Calculated properties

* BaAg$_{5}$ in P6/mmm: r2SCAN meta-GGA plasma energy 5.2 eV, root mean square Fermi speed 0.60 ×10⁶ m/s, states of both spins at Fermi level 0.65 per eV per atom, electron phonon coupling lambda 0.53, transport electron phonon coupling 0.61, phonon energy below which half of the transport coupling lies 7.9 meV
* CaAg in Cmcm: r2SCAN meta-GGA resistivity at 300 K (a) 15 μΩ cm, resistivity at 300 K (b) 14 μΩ cm, resistivity at 300 K (c) 7.5 μΩ cm
* Ag2B2SeS3 in C2: r2SCAN meta-GGA strongest Raman line 537 cm-1, strongest Raman line percent of area 38, strongest Raman line efficiency 860 ×10⁻⁹ per cm per sr, total Raman efficiency 2300 ×10⁻⁹ per cm per sr, mean electronic permittivity 7.42
* Pb2As2O5 in P21/c: r2SCAN meta-GGA isochoric specific heat at 298 K 0.286 J/(g K)
* alpha-CaAlF$_{5}$: r2SCAN meta-GGA isochoric specific heat at 298 K 0.859 J/(g K)
* ordered Mg$_{0.5}$Zn$_{0.5}$Se in Pmn2$_{1}$, n-type carriers: HSE06 + SOC highest power factor over relaxation time (300 K) 1.7 ×10¹⁰ W/(m K² s), highest power factor over relaxation time (600 K) 4.6 ×10¹⁰ W/(m K² s), highest power factor over relaxation time (900 K) 8.3 ×10¹⁰ W/(m K² s)
* ZnMnWO$_{6}$ in P4$_{2}$nm: r2SCAN+U rms displacement along one axis at 298 K (Zn) 0.077 Å, rms displacement along one axis at 298 K (Mn) 0.056 Å, rms displacement along one axis at 298 K (W) 0.054 Å, rms displacement along one axis at 298 K (O) 0.072 Å
* alpha-Ce$_{2}$S$_{3}$, for T = 300 K: r2SCAN meta-GGA frequency below which heat is carried (50%) 51 cm-1, frequency below which heat is carried (90%) 124 cm-1